Calculated properties

compound & symmetry & functional & result \\
\hline
Ba3AgSn3 & C2/m, No. 12 & DFT-r2SCAN & Ba 5d PDOS at E_F (states/eV/Ba atom) 0.36; Ag 4d PDOS at E_F (states/eV/Ag atom) 0.056; Sn 5s PDOS at E_F (states/eV/Sn atom) 0.008; Sn 5p PDOS at E_F (states/eV/Sn atom) 0.48 \\
Hf2C & Fd-3m & DFT-r2SCAN & Hf 5d PDOS at E_F (states/eV/Hf atom) 0.37; C 2p PDOS at E_F (states/eV/C atom) 0.11 \\
Y3IrSi3 & C2/m & DFT-r2SCAN & Y 4d PDOS at E_F (states/eV/Y atom) 0.67; Ir 5d PDOS at E_F (states/eV/Ir atom) 0.48; Si 3p PDOS at E_F (states/eV/Si atom) 0.22 \\
Sr2Ni17 & R-3m, No. 166 & DFT-r2SCAN & Sr 4d PDOS at E_F (states/eV/Sr atom) 0.17; Ni 3d PDOS at E_F (states/eV/Ni atom) 0.95 \\
NiIrGa2 & P4/mmm & DFT-r2SCAN & Ni 3d PDOS at E_F (states/eV/Ni atom) 0.45; Ir 5d PDOS at E_F (states/eV/Ir atom) 0.33; Ga 4s PDOS at E_F (states/eV/Ga atom) 0.060; Ga 4p PDOS at E_F (states/eV/Ga atom) 0.16 \\
Mg3Pt4Al7 & C2/m, No. 12 & DFT-r2SCAN & Pt 5d PDOS at E_F (states/eV/Pt atom) 0.19; Al 3p PDOS at E_F (states/eV/Al atom) 0.35 \\
YScCS & R3m, No. 160 & DFT-r2SCAN & Y 4d PDOS at E_F (states/eV/Y atom) 0.009; Sc 3d PDOS at E_F (states/eV/Sc atom) 0.011; C 2p PDOS at E_F (states/eV/C atom) 0.015; S 3p PDOS at E_F (states/eV/S atom) 0.008 \\
Zr5Ge3B & P6_3/mcm, No. 193 & DFT-r2SCAN & Zr 4d PDOS at E_F (states/eV/Zr atom) 0.80; Ge 4s PDOS at E_F (states/eV/Ge atom) 0.004; Ge 4p PDOS at E_F (states/eV/Ge atom) 0.13; B 2p PDOS at E_F (states/eV/B atom) 0.27 \\